DFT results

| crystal | symmetry | case | theory | remark | result |
|---|---|---|---|---|---|
| bare α-Al2O3(0001) | - | ordered monolayer of the thiol C11H25NS (R-SH → RS* + H*, R = 11-aminoundecyl, H* on a surface anion), 3.41 molecules per nm², 2 per cell | r2SCAN+rVV10 on rev-vdW-DF2 geometries | not checked against measurements | average reaction energy per adsorbate (uncoated surface and gas as reference, negative = favourable) -2.44 eV |
| AlCpCl2 adsorbed on Al-terminated θ-CuAl2(001) | - | - | detailed balance with unit sticking on optB88-vdW//rev-vdW-DF2 | the same calculation in rev-vdW-DF2 missed its lab check on binding energies | common logarithm of the desorption rate coefficient k_des in s⁻¹ at 200 °C -2.8; common logarithm of the desorption rate coefficient k_des in s⁻¹ at 300 °C 0.5; common logarithm of the desorption rate coefficient k_des in s⁻¹ at 400 °C 2.9 |
| aqueous cleavage of the Si-O bond of SiF3-OSO2OH (a cluster model of SiO2 in sulfuric acid) by water (helped by H3PO4) | - | microsolvated by 3 extra waters, 1 mol/L etchant, associative route | LC-ωPBE-D3(BJ)/SMD//B3LYP-D4 | this method missed its lab check; a lower path may exist | activation free energy at 25 °C (largest rise from the reactants or any earlier minimum, on or off the pathway) 36.1 kJ/mol; log10 of the pseudo-first-order Eyring rate constant per bond in s⁻¹ at 25 °C and 1 mol/L etchant 6.5 |
| rock-salt TiN | Fm-3m | Mo on Ti's site | PBEsol | not checked against measurements | formation energy relative to the unstrained crystal at -1.5% hydrostatic volume strain 30 meV; formation energy relative to the unstrained crystal at +1.5% hydrostatic volume strain -27 meV; change in defect formation energy at -2% biaxial strain in the (001) plane 80 meV; change in defect formation energy at +2% biaxial strain in the (001) plane -48 meV; ΔE^f (σ ∥ [100], ε = -1%) 14 meV; ΔE^f (σ ∥ [100], ε = +1%) -10 meV |
| the reaction CuCl* → Cu* + Cl* on Cu(111) | - | - | r2SCAN+rVV10//rev-vdW-DF2 | the same calculation in rev-vdW-DF2 missed its lab check; it probably has a faster way to split | intrinsic activation energy of the surface step, from the adsorbed reactant 0.19 eV; E_a,app (from the gas-phase reactant) -2.75 eV |
| initially bare Ru(0001), after adsorbing 11.9 O per nm² | - | removal of one surface atom as Ru(g), 0.76 nm² cell | rev-vdW-DF2//r2SCAN+rVV10 | not checked against measurements; an upper bound | removal energy of the most easily removed site found, with surface species providing any ligands 8.76 eV |
| surface reaction MoO2Br2* + SiH3* ⟶ MoO2Br* + SiH3Br* on the Si-terminated tetragonal MoSi2(112) slab | - | - | harmonic transition-state theory on optB88-vdW//rev-vdW-DF2 | the same calculation in rev-vdW-DF2 missed its lab check on barriers; the surface itself rearranges | base-10 logarithm of the per-site reverse rate constant in s⁻¹ at 300 °C and unit coverages 4.3 |
| 4H-SiC(11-20) that is otherwise covered with H | - | reaction CH3* → CH2* + H* (decomposition of an adsorbed fragment; the group's H moves to a surface C atom that is bonded to its site) at two bonded surface atoms (Si-CH3 and bare C), surface cell area 1.07 nm² | r2SCAN+rVV10 | - | change in activation barrier due to zero-point energy -0.16 eV; zero-point correction to ΔE_rxn -0.06 eV |
| nickel monoaluminide | Pm-3m, #221 | V_Ni–Cl complex, Cl coordination: 8 Al + 6 Ni, vacancy E_f included, Cl ref.: HCl with H2 evolved, Ni ref.: pure element | r2SCAN+rVV10 on rescaled r2SCAN geometries | not checked against measurements | solution energy without ZPE correction 4.56 eV; heat of solution with the ZPE correction calculated in r2SCAN 4.53 eV |
| NH2/NH-terminated β-Si3N4(0001) (6.0 NH2 nm⁻², 6.0 NH nm⁻²) | - | band of the bend of NH bonded to two Si (the 4th highest in wavenumber of 4 such; one mode per cell) at the reacting site after the step N-H* + Si(nPr)Cl3 → N-Si(nPr)Cl2* + HCl, 1.5 nm² supercell | rev-vdW-DF2 | not checked against measurements; the product may have lower forms | surface-normal component of the infrared intensity per cell 1.6 km/mol |
| amorphous HfO2 with 6.7×10¹⁴ OH/cm² | - | reaction O-[C5H13O2Si]* + HfCp(NMe2)3 → O-Hf(C5H5)(NMe2)2* + [C5H13O2Si]NMe2* (HfCp(NMe2)3 = (cyclopentadienyl)tris(dimethylamido)hafnium) at a full inhibitor layer of trimethoxy(propyl)silane (bound by Si(nPr)(OMe)3 + H* → SiC5H13O2* + CH4O; 2.5 per nm²), less one molecule per cell,, 1.19 nm² surface unit cell | ωB97M-V//r2SCAN+rVV10 | not checked against measurements; a higher saddle may lie on the way; an unconfirmed saddle; one patch of a glass that a learned potential made | transition-state energy relative to the separated reactants 0.68 eV; activation barrier from the adsorbed state 1.87 eV |
| amorphous TiO2 with 4.1×10¹⁴ OH/cm² | - | tetrakis(dimethylamido)titanium adsorbed on a full inhibitor layer of butanethiol (bound by BuSH + OH* → C4H9S* + H2O; 2.7 per nm²), less one molecule per cell,, A = 1.46 nm², P = 10 Pa | transition-state theory on rev-vdW-DF2//r2SCAN+rVV10 | not checked against measurements; one patch of a glass that a learned potential made; with estimated vibrations | log₁₀ of the equilibrium fractional surface coverage of the undissociated molecule at 250 °C, reactions excluded -4.0 |
| Al | Fm-3m | cleavage through a sheet of S on Al sites in the (111) plane, 3.63 S per nm² or 1 per 4 primitive cells of the plane, neutral cell, cut between atomic planes 2.30 Å apart | r2SCAN | - | decohesion energy without relaxation at a separation of 2.2 Å beyond the equilibrium interplanar spacing 1.116 J/m2; unrelaxed W_sep at large separation 1.265 J/m2 |
| InGaZnO4 (amorphous) | - | O atom (bonded to 2 In and 1 Ga at 1.86 to 2.21 Å), quenched structure 5, no defects | HSE06 on r2SCAN geometries | such values missed their lab check; a learned potential made the glass | NQCC C_Q for ¹⁷O 4.59 MHz |
| P42/nmc tetragonal Hf0.5Zr0.5O2, Y on 6.25% of cation sites, compensating O vacancies on 1.56% of O sites | - | in-plane lattice fixed to the polar phase's (111) plane at 0% biaxial strain, most stable orientation of this phase, one Hf15Zr15Y2O63 special quasirandom structure | r2SCAN+rVV10 | - | ECN of Y 7.7; d_mean(Y), bond length 2.313 Å; ECN of Hf 6.6; d_mean(Hf), bond length 2.136 Å; ECN of Zr 6.8; d_mean(Zr), bond length 2.159 Å |
| gas-phase reaction SnMe3(OEt) → SnMe2(OEt) + Me | - | - | ωB97M-V//PBE0-D3(BJ) | - | enthalpy of bond dissociation at 298 K 288.8 kJ/mol; reaction Gibbs energy, Δ_rG, at T = 298 K and p = 1 bar 242 kJ/mol; reaction Gibbs energy, Δ_rG, at T = 500 K and p = 1 bar 209 kJ/mol; reaction Gibbs energy, Δ_rG, at T = 700 K and p = 1 bar 175 kJ/mol |
| clean (110) facet of Mo | - | reaction pyridine → C5H4N* + H* (by C-H scission), 1.12 nm² surface unit cell | rev-vdW-DF2//r2SCAN+rVV10 | not checked against measurements | ΔE_rxn (separated reactants → adsorbed products) -2.95 eV |
| D024 ZrPd3 | P63/mmc, #194 | cell and coordinates from the r²SCAN meta-GGA | LAK + Boltzmann transport with a constant mean free path | the same calculation in r2SCAN missed its lab check; a component's sign depends on the scattering that is assumed | ordinary Hall coefficient R_0 at 295 K in a weak field parallel to a (negative for electron-like carriers) -0.892 ×10⁻¹⁰ m³/C; low-field ordinary Hall coeff. (295 K, B ∥ c, n-type negative) 16.5 ×10⁻¹⁰ m³/C; direction-averaged ordinary low-field Hall coefficient R_H at 295 K (negative for electrons) 4.90 ×10⁻¹⁰ m³/C |
| (100) surface of tetragonal (P42/nmc) ZrO2 | - | indexed on the primitive cell, with water at a chemical potential of -1.0 eV from a free molecule's energy at 0 K, lowest termination found | r2SCAN+rVV10 | this method missed its lab check | surface energy 1.17 J/m² |
| CH2* -> CH* + H* on γ-TiAl(110) with Al termination | - | - | optB88-vdW//rev-vdW-DF2 | the same calculation in rev-vdW-DF2 missed its lab check | intrinsic activation energy of the surface step, from the adsorbed reactant 0.48 eV |
| scandium trialuminide | Pm-3m, #221 | interstitial O, ground-state configuration, O adjacent to 3 Al and 1 Sc, for H2O reacting to give dissolved O and free H2 | r2SCAN+rVV10 on rescaled r2SCAN geometries | not checked against measurements | solution energy without ZPE correction -0.66 eV; heat of solution with the ZPE correction calculated in r2SCAN -0.87 eV |
| two-atom system of uncharged V and Ag in free space | - | lowest-energy state found, classical scattering from the repulsive branch, as a function of c.m. collision energy | scalar-relativistic PBE0 | not checked against measurements | transport cross section at 100 eV 4.03 Å²; transport cross section at 300 eV 2.49 Å²; transport cross section at 1000 eV 1.38 Å²; transport cross section at 3000 eV 0.721 Å² |
| the transition state of the gas-phase oxidative addition Rh(acac)(CO) + CH3OH → RhH(CH3O)(acac)(CO) | - | singlet path; acac: acetylacetonate | ωB97X-D3(BJ) | - | r(O–H) for the bond being broken 1.54 Å; Mayer bond index of the breaking O···H bond 0.27; forming Rh–O bond length 2.02 Å; Rh–O Mayer bond order (forming bond) 0.60; forming Rh–H bond length 1.53 Å; Rh–H Mayer bond order (forming bond) 0.75 |
| ZrO2 (polar orthorhombic Pca2₁) doped with Ca on 3.12% of the cation sublattice and charge-balanced by vacancies on 1.56% of O sites | - | (001)-oriented film, ε = -3% (biaxial), one Zr31CaO63 special quasirandom structure, monodomain, x1 along the long cell axis, x3 along P referenced to fluorite | PBEsol | not checked against measurements | elastic modulus C44 81 GPa; elastic modulus C55 89 GPa; elastic modulus C66 131 GPa |
| amorphous InGaZnO_x (In/Ga/Zn molar ratio 1/3/6) | - | O atom (bonded to 1 In, 1 Ga and 1 Zn; 3.67 Å from the defect) at an O vacancy (charge 0; the missing O was bonded to 1 In, 1 Ga and 1 Zn; nearest metals Ga at 1.7 Å, In at 1.8 Å, Zn at 2.5 Å, Zn at 3.3 Å and Zn at 3.5 Å) | r2SCAN | not checked against measurements; a learned potential made the glass; with the core hole its sign may differ | initial-state ΔBE(O 1s) vs. the O mean in the defect-free film -0.25 eV; initial-state O 1s core-level binding energy shift relative to the same atom in the defect-free structure 0.00 eV |
| insertion reaction SiH(CH3)3 + SiH2 → CH3Si(CH3)2SiH3 in the gas phase | - | - | transition-state theory with Eckart tunneling on ωB97M-V//ωB97X-D3(BJ) | this method missed its lab check on rates; in ωB97M-V at 300 °C it's limited by collisions, so only an upper bound; a lower saddle may exist; overstated, as the saddle lies below the reactants; may be far slower at low pressure | log10 of the fraction of collisions leading to reaction at 100 °C (high-pressure limit) 0.0; log10 of the fraction of collisions leading to reaction at 200 °C (high-pressure limit) 0.0; log10 of the fraction of collisions leading to reaction at 300 °C (high-pressure limit) -0.1; log10 of the fraction of collisions leading to reaction at 400 °C (high-pressure limit) -0.3 |
| a shorted capacitor of polar (Pca21) Hf0.5Zr0.5O2 (001) between W(110) electrodes | - | 6 cation planes thick, ordered alloy, bcc W strained to fit the film, abrupt single-domain model, polarization counted from cubic fluorite | RPBE on r2SCAN+rVV10 geometries | not checked against measurements; the film is so thin that its interfaces distort its middle | electric field across the film thickness (negative when opposing the polarisation) 1.9 MV/cm |
| the gas-phase dissociation MgMeCl → MgCl + CH3 | - | - | PBE0-D3(BJ)//ωB97X-D3(BJ) | not checked against measurements | D_0 2.58 eV |
| amorphous InGaZnO_x (In/Ga/Zn molar ratio 1/2/1) | - | O atom (bonded to 2 In and 2 Ga; 2.18 Å from the defect) at an O vacancy (charge +2; the missing O was bonded to 1 In and 2 Ga; nearest metals Ga at 2.1 Å, In at 2.4 Å, Ga at 2.5 Å, Ga at 3.2 Å and Ga at 3.4 Å) | r2SCAN | not checked against measurements; a learned potential made the glass; without the cell's charged background, about 0.2 eV higher per unit of positive charge; with the core hole its sign may differ | initial-state ΔBE(O 1s) vs. the O mean in the defect-free film 0.67 eV; initial-state O 1s core-level binding energy shift relative to the same atom in the defect-free structure 0.54 eV |
| the gas-phase protolysis MoCp(CO)2(NO) + HCl → MoCl(CO)2(NO) + CpH | - | - | transition-state theory with Eckart tunneling on PBE0-D3(BJ)//ωB97X-D3(BJ) | the same calculation in ωB97M-V missed its lab check on rates | log10 of the high-pressure-limit rate constant (cm³ molecule⁻¹ s⁻¹) at 100 °C -28.2; log10 of the high-pressure-limit rate constant (cm³ molecule⁻¹ s⁻¹) at 200 °C -25.2; log10 of the high-pressure-limit rate constant (cm³ molecule⁻¹ s⁻¹) at 300 °C -23.2; log10 of the high-pressure-limit rate constant (cm³ molecule⁻¹ s⁻¹) at 400 °C -21.7 |
| layered hexagonal (held flat) AlN with Nd on 8.33% of the cation sites | - | stress-free, one quasi-random Al44Nd4N48 cell | HSE06 on r2SCAN+rVV10 geometries | not checked against measurements | energy relative to the wurtzite phase 253.9 meV per formula unit |
| Co(CH2CHCH2)(CO)3(ad) → Co(CH2CHCH)(CO)3(ad) + H(ad) on Co/Si-terminated CoSi(100) precovered with 14.1 × 10¹⁴ Si atoms/cm² | - | 1.56 nm² surface supercell | rev-vdW-DF2 | the surface itself rearranges | breaking C-H bond distance at the TS 1.42 Å; ν_imag of the transition state (magnitude, slab frozen) 613 cm⁻¹; net adsorbate charge at the transition state from Bader analysis -1.16 e |